Simulation summary

Q: What does GGA-PBEsol give for Fe5Zn4Si in P4/mmm?
A: The density ρ is 8.065 g cm⁻³, the mean NN distance is 2.493 Å, the a is 2.629 Å, the length of lattice vector c is 16.95 Å and the mean first-shell distance at the Zn site is 2.650 Å.

Q: What does r²SCAN give for Hf2Pd3Si4 in P-3m1?
A: The density ρ is 8.137 g cm⁻³, the mean NN distance is 2.503 Å, the a is 4.232 Å, the length of lattice vector c is 10.38 Å and the mean first-shell distance at the Pd site is 2.551 Å.

Q: What does r²SCAN give for ordered Zr0.5Ti0.5N in Cm?
A: The density ρ is 6.404 g cm⁻³, the mean NN distance is 2.161 Å, the a is 10.83 Å, the b-axis length is 6.274 Å, the length of lattice vector c is 5.409 Å and the lattice parameter β (conventional cell) is 109.4 °.

Q: What does rVV10 give for PtWSe4 in C2/m?
A: The density ρ is 8.214 g cm⁻³, the mean NN distance is 2.576 Å, the a is 12.10 Å, the b-axis length is 3.597 Å, the length of lattice vector c is 6.574 Å and the lattice parameter β (conventional cell) is 101.0 °.

Q: What does HSE06+D3 give for AlGaS2 in Cm?
A: The density ρ is 3.015 g cm⁻³, the mean NN distance is 2.299 Å, the a is 6.201 Å, the b-axis length is 10.74 Å, the length of lattice vector c is 8.241 Å and the lattice parameter β (conventional cell) is 104.5 °.

Experimentally, unstrained USi3 (cubic, Pm-3m) has a density of 8.15 g/cm³ (theoretical density).
Task: estimate the r²SCAN result for uranium trisilicide in Pm-3m (+1.5% biaxial strain in the (001) plane).
Answer: density ρ 8.151 g cm⁻³, mean NN distance 2.842 Å, shortest bond length from U to its first coordination sphere 2.842 Å, longest center-to-vertex distance in the U coordination polyhedron 2.876 Å and out-of-plane strain normal to (001) -0.939 %

Task: estimate the GGA-PBEsol result for LiFeF6 in R-3.
Answer: density ρ 2.725 g cm⁻³, mean NN distance 1.806 Å, a 8.412 Å, length of lattice vector c 5.272 Å and mean distance d_avg of the 12 nearest atoms from the Li site 2.695 Å

Experimentally, WSe2 (hexagonal, P63/mmc) has a density of 9.2 g/cm³ (298 K).
Q: What does r2SCAN+D3(BJ) give for 1T-phase tungsten diselenide?
A: The density ρ is 9.205 g cm⁻³, the mean NN distance is 2.544 Å, the a is 3.319 Å, the length of lattice vector c is 6.462 Å and the mean distance d_avg of the 6 nearest atoms from the W site is 2.544 Å.

Task: estimate the r²SCAN result for Pt5CuAl4 in P4/mmm.
Answer: density ρ 13.43 g cm⁻³, mean NN distance 2.620 Å, a 3.177 Å, length of lattice vector c 14.04 Å and mean first-shell distance at the Pt site 2.802 Å

Task: estimate the rev-vdW-DF2 result for GaB3N2Sb2 in Pm.
Answer: density ρ 5.349 g cm⁻³, mean NN distance 1.763 Å, a 4.721 Å, b-axis length 2.906 Å, length of lattice vector c 8.457 Å and lattice parameter β (conventional cell) 90.36 °

Q: What does GGA-PBEsol give for MgNa2SiSe4 in I-42m?
A: The density ρ is 3.154 g cm⁻³, the mean NN distance is 2.463 Å, the a is 5.687 Å, the length of lattice vector c is 13.49 Å and the mean distance d_avg of the 4 nearest atoms from the Na site is 2.827 Å.

Q: What does GGA-PBEsol give for Ga2TeSe in Ima2?
A: The density ρ is 5.905 g cm⁻³, the mean NN distance is 2.677 Å, the a is 6.367 Å, the b-axis length is 7.809 Å, the length of lattice vector c is 7.827 Å and the mean first-shell distance at the Ga site is 3.059 Å.

Q: What does r²SCAN give for ordered Hf1.5Zr0.5C in Pm?
A: The density ρ is 10.90 g cm⁻³ and the mean NN distance is 2.264 Å.

Q: What does GGA-PBEsol give for ordered Al0.25In0.75S in C2/m (Cm order with 50% unlike pairs)?
A: The density ρ is 4.605 g cm⁻³, the mean NN distance is 2.410 Å, the a is 8.905 Å, the b-axis length is 7.750 Å, the length of lattice vector c is 11.34 Å and the lattice parameter β (conventional cell) is 113.0 °.

In experiments on unstrained SrFeO3 (perovskite, Pm-3m), the density is 5.488 g/cm³ (from unit-cell volume).
Task: estimate the r²SCAN result for cubic perovskite strontium ferrate(IV) (-1% biaxial strain in the (001) plane).
Answer: density ρ 5.710 g cm⁻³, mean NN distance 2.062 Å, shortest bond length from Sr to its first coordination sphere 2.684 Å, longest center-to-vertex distance in the Sr coordination polyhedron 2.708 Å and out-of-plane strain normal to (001) 0.797 %

Task: estimate the r²SCAN result for U2W in I4/mmm.
Answer: density ρ 19.35 g cm⁻³, mean NN distance 2.838 Å, a 3.423 Å, length of lattice vector c 9.667 Å and mean distance d_avg of the 14 nearest atoms from the W site 3.125 Å

Q: What does GGA-PBEsol give for KLiZnS2 in I-4m2?
A: The density ρ is 2.919 g cm⁻³, the mean NN distance is 2.573 Å, the a is 3.908 Å, the length of lattice vector c is 13.08 Å and the mean distance d_avg of the 20 nearest atoms from the K site is 3.651 Å.

Q: What does r2SCAN+rVV10 give for WTi2Se6 in P-6m2?
A: The density ρ is 6.230 g cm⁻³, the mean NN distance is 2.554 Å, the a is 3.418 Å, the length of lattice vector c is 19.84 Å and the mean distance d_avg of the 6 nearest atoms from the Ti site is 2.553 Å.

Task: estimate the r²SCAN result for NiCo2Ir2ZnGa2 in P4mm.
Answer: density ρ 12.75 g cm⁻³, mean NN distance 2.486 Å, a 4.152 Å, length of lattice vector c 5.785 Å and mean distance d_avg of the 14 nearest atoms from the Ni site 2.691 Å

Q: What does r²SCAN give for SnCd4S2Te3 in I4mm?
A: The density ρ is 6.440 g cm⁻³, the mean NN distance is 2.746 Å, the a is 4.246 Å, the length of lattice vector c is 29.05 Å and the mean first-shell distance at the Cd site is 2.957 Å.

Experimentally, USbSe (P4/nmm) has a = 4.173, c = 8.681 Å (ZrSiS type).
Task: estimate the GGA-PBEsol result for USbSe in P4/nmm.
Answer: density ρ 10.31 g cm⁻³, mean NN distance 2.879 Å, a 4.097 Å, length of lattice vector c 8.422 Å and mean distance d_avg of the 8 nearest atoms from the Sb site 3.066 Å

Q: What does GGA-PBEsol give for thallium hexachlorostannate in Fm-3m (-1.5% biaxial strain in the (001) plane)?
A: The density ρ is 5.197 g cm⁻³, the mean NN distance is 2.658 Å, the shortest bond length from Cl to its first coordination sphere is 2.431 Å, the longest center-to-vertex distance in the Cl coordination polyhedron is 2.448 Å and the out-of-plane strain normal to (001) is 1.542 %.

Task: estimate the GGA-PBEsol result for GaAl2As3 in P3m1.
Answer: density ρ 4.218 g cm⁻³, mean NN distance 2.457 Å, a 4.014 Å, length of lattice vector c 9.829 Å and mean distance d_avg of the 4 nearest atoms from the As site 2.458 Å

Measurements on PdCl2 (orthorhombic, Pnnm) find a density of 4 g/cm³ (291 K).
Q: What does GGA-PBEsol give for palladium(II) chloride in Pa-3?
A: The density ρ is 5.300 g cm⁻³, the mean NN distance is 2.475 Å, the a is 6.057 Å and the mean distance d_avg of the 3 nearest atoms from the Cl site is 2.475 Å.

Task: estimate the r²SCAN result for RbCoGaF6 in P-31c.
Answer: density ρ 3.726 g cm⁻³, mean NN distance 2.017 Å, a 5.276 Å and length of lattice vector c 12.13 Å

Q: What does r²SCAN give for CaLaAuGa in P-43m?
A: The density ρ is 7.209 g cm⁻³, the mean NN distance is 3.204 Å and the a is 7.433 Å.

Q: What does GGA-PBEsol give for TaMnNi2 in P4/mmm?
A: The density ρ is 12.09 g cm⁻³, the mean NN distance is 2.545 Å, the a is 3.600 Å, the length of lattice vector c is 3.745 Å and the mean distance d_avg of the 12 nearest atoms from the Mn site is 2.580 Å.

Task: estimate the r²SCAN result for TaCoSi in F-43m.
Answer: density ρ 10.17 g cm⁻³, mean NN distance 2.422 Å, a 5.593 Å and mean distance d_avg of the 4 nearest atoms from the Ta site 2.422 Å

Q: What does r²SCAN give for Pt4Ni2Pd3 in Immm?
A: The density ρ is 15.65 g cm⁻³, the mean NN distance is 2.678 Å, the a is 3.857 Å, the b-axis length is 8.157 Å, the length of lattice vector c is 8.207 Å and the mean distance d_avg of the 12 nearest atoms from the Pt site is 2.732 Å.

Task: estimate the r2SCAN+D3(BJ) result for Sc2GeBr2 in R-3m.
Answer: density ρ 4.361 g cm⁻³, mean NN distance 2.729 Å, a 3.854 Å, length of lattice vector c 28.63 Å and mean distance d_avg of the 3 nearest atoms from the Br site 2.787 Å

Q: What does r²SCAN give for ordered In0.8Al0.2Sb0.4As0.6 in R3m?
A: The density ρ is 5.281 g cm⁻³, the mean NN distance is 2.655 Å, the a is 4.395 Å, the length of lattice vector c is 53.81 Å and the mean distance d_avg of the 4 nearest atoms from the Sb site is 2.731 Å.

Q: What does GGA-PBEsol give for Co8Fe4AlSi3 in Pm-3m (+3% biaxial strain in the (001) plane)?
A: The density ρ is 7.561 g cm⁻³, the mean NN distance is 2.415 Å, the shortest bond length from Fe to its first coordination sphere is 2.396 Å, the longest center-to-vertex distance in the Fe coordination polyhedron is 2.454 Å and the out-of-plane strain normal to (001) is -3.222 %.